compound & case & theory & remark & C 1s XPS binding energy referred to the vacuum level of the surface before adsorption and calibrated to a single measured peak [eV] \\
\hline
dehydrated amorphous SiO$_{2}$ with strained, exposed Si sites and 1.4 free OH/nm² & C atom (bonded to 2 H, C and Si) of intact adsorbed Si(nPr)(OMe)3, 0.69 nm⁻² coverage & r2SCAN ΔSCF on r2SCAN+rVV10 geometries & its lab check passed, but had no case like this; one small patch, and a learned potential made the glass; the surface is metastable, as it has a lower form & 290.70 \\